crystal	symmetry	theory	result	experiment
Li2PtSb	F-43m	PBE	elastic constant C44 57.04 GPa; Poisson's ratio (Hill average) 0.337	-
bct Sn	I4/mmm	PET-MAD-S 1.6 (machine-learned potential)	elastic constant C44 1.86 GPa; Poisson's ratio (Hill average) 0.433; longitudinal speed of sound in a polycrystal 2.779 km/s; transverse speed of sound in a polycrystal 0.956 km/s; elastic Debye temperature 107.9 K	Sn (I41/amd): longitudinal speed of sound 3380 m/s (293 K), transverse speed of sound 1670 m/s (298 K, rolled); Sn (beta (white tin), I41/amd): Poisson's ratio 0.33; Sn (white, I41/amd): Debye temperature 195 K
rock-salt VC	-	LDA	elastic constant C44 212.0 GPa; Poisson's ratio (Hill average) 0.217; longitudinal speed of sound in a polycrystal 10.51 km/s; transverse speed of sound in a polycrystal 6.314 km/s; elastic Debye temperature 1017 K	Poisson's ratio 0.22 (cubic)
Cu2InAlTe4	I-4	SevenNet-l3i5 (machine-learned potential)	elastic constant C44 26.83 GPa; Poisson's ratio (Hill average) 0.318; longitudinal speed of sound in a polycrystal 3.617 km/s; transverse speed of sound in a polycrystal 1.870 km/s; elastic Debye temperature 201.6 K	-
Ce3InO	Pm-3m	PBEsol	elastic constant C44 44.24 GPa; largest spin moment on one atom 0.449 μB; Poisson's ratio (Hill average) 0.243; longitudinal speed of sound in a polycrystal 4.291 km/s; transverse speed of sound in a polycrystal 2.501 km/s; elastic Debye temperature 293.5 K	-
NaLiS2	P63/mmc	SevenNet-l3i5 (machine-learned potential)	elastic constant C44 7.81 GPa; Poisson's ratio (Hill average) 0.402	-
Mo	Im-3m	r2SCAN	elastic constant C44 101.8 GPa; Poisson's ratio (Hill average) 0.305; longitudinal speed of sound in a polycrystal 6.557 km/s; transverse speed of sound in a polycrystal 3.475 km/s; elastic Debye temperature 461.7 K	C44 110 GPa (bcc), Poisson's ratio 0.31 (polycrystal, arc-cast), longitudinal speed of sound 6300 m/s (typical value), transverse speed of sound 3350 m/s, or 3.35 km/s (bcc), Debye temperature 380 K (bcc, 298 K)
CoAl3	P4/mmm	MEAM (force field)	elastic constant C44 51.84 GPa; Poisson's ratio (Hill average) 0.309	-
In2Ga2AlN5	R-3m	MACE-MPA-0 (machine-learned potential)	elastic constant C44 99.93 GPa; Poisson's ratio (Hill average) 0.274; longitudinal speed of sound in a polycrystal 6.896 km/s; transverse speed of sound in a polycrystal 3.849 km/s; elastic Debye temperature 578.4 K	-
Cu2CdZn2O5	R3m	MACE-MPA-0 (machine-learned potential)	elastic constant C44 18.29 GPa; Poisson's ratio (Hill average) 0.399; longitudinal speed of sound in a polycrystal 5.020 km/s; transverse speed of sound in a polycrystal 2.061 km/s; elastic Debye temperature 295.6 K	-
MgSnN2	P3m1	PET-OMat-S (machine-learned potential)	elastic constant C44 49.96 GPa	-
ZrSe2	P-3m1	PBE+D3(BJ)	elastic constant C44 15.39 GPa	-